crystal	system	method	remark	maximum harmonic vibrational wavenumber of H [cm⁻¹]	Bader atomic charge of H [e]
interstitial H in non-crystalline Ga-Zn oxide of metal ratio Ga:Zn = 1:1	charge -1, with H bonded to Ga at 1.56 Å, Zn at 2.09 Å, and 2.52 Å from the nearest O	r²SCAN	a learned potential made the glass; this method's wavenumbers just missed their lab check	1895	-0.42
interstitial H in a non-crystalline In-Ga-Zn mixed oxide (In:Ga:Zn = 2:1:2 by moles of metal)	charge -1, with H bonded to Zn at 1.65 Å, Ga at 2.03 Å, Zn at 2.05 Å, and 2.44 Å from the nearest O	r²SCAN	a learned potential made the glass; this method's wavenumbers just missed their lab check	1432	-0.46
H_O (one H on an O site) in amorphous In-Ga-Zn oxide with In:Ga:Zn = 1:3:2	charge -1, with H bonded to Ga at 1.55 Å, and 2.48 Å from the nearest O	r²SCAN	a learned potential made the glass; this method's wavenumbers just missed their lab check	1915	-0.40
interstitial H in amorphous In-Ga-Zn oxide (In:Ga:Zn = 1:1:2)	charge -1, with H bonded to Ga at 1.56 Å, Zn at 1.93 Å, and 2.23 Å from the nearest O	r²SCAN	a learned potential made the glass; this method's wavenumbers just missed their lab check	1903	-0.42
interstitial H in a non-crystalline In-Ga-Zn mixed oxide (In:Ga:Zn = 5:1:6 by moles of metal)	charge -1, with H bonded to Zn at 1.67 Å, Zn at 1.72 Å, and 2.71 Å from the nearest O	r²SCAN	a learned potential made the glass; this method's wavenumbers just missed their lab check	1537	-0.44
V_O+H complex in a-InGaO with In:Ga = 1:5	charge +1, with H bonded to Ga at 1.62 Å, In at 2.19 Å, and 2.57 Å from the nearest O	r²SCAN	a learned potential made the glass; this method's wavenumbers just missed their lab check	1678	-0.46
V_O+H complex in a-GaZnO with Ga:Zn = 5:1	charge +1, with H bonded to Ga at 1.56 Å, Zn at 2.17 Å, and 2.45 Å from the nearest O	r²SCAN	a learned potential made the glass; this method's wavenumbers just missed their lab check	1932	-0.43
an O vacancy holding one H in amorphous InGaZnO4 (cooled at 270 K/ps)	charge +1, with H bonded to Ga at 1.66 Å, In at 2.31 Å, and 2.62 Å from the nearest O	r²SCAN	a learned potential made the glass; this method's wavenumbers just missed their lab check	1477	-0.47